Simulation summary

Calculations on Ag5Cu3 (Amm2) (+0.8% uniaxial deformation along [010]) with DFT-PBEsol yield a cell volume per atom of 14.7 Å^3/atom.

With PBEsol+DMFT, we obtain for CsCl-type iron monoaluminide (+1% uniaxial deformation along [110]) a largest paramagnetic-state d-shell local moment at long times of 0.601 μB, a maximum short-time (τ = 0) d-shell moment of 1.733 μB and an effective mass enhancement of 1.772.